Simulation summary

* C2/c LaNbO4(110) on I41/a SrMoO4(101), fit 2: r2SCAN+rVV10 work of separation 1.94 J m-2, minimum interfacial distance 2.50 angstrom, dipole-induced potential shift at the interface 0.318 eV
* bcc Li(100)/cubic LuPd(111) junction, coincidence cell 3: r2SCAN+rVV10 work of separation 1.70 J m-2, minimum interfacial distance 2.49 angstrom, work function of Li minus that of LuPd -0.852 eV
* tetragonal Ni2B(110)/monoclinic Ir4Si5(001) junction: r2SCAN+rVV10 work of separation 4.72 J m-2, minimum interfacial distance 2.18 angstrom, work function of Ni2B minus that of Ir4Si5 0.448 eV
* rhombohedral Ba3Nb2O8(01-12)/cubic BaSnO3(110) junction: r2SCAN+rVV10 work of separation 1.54 J m-2, minimum interfacial distance 2.04 angstrom, dipole-induced potential shift at the interface -0.689 eV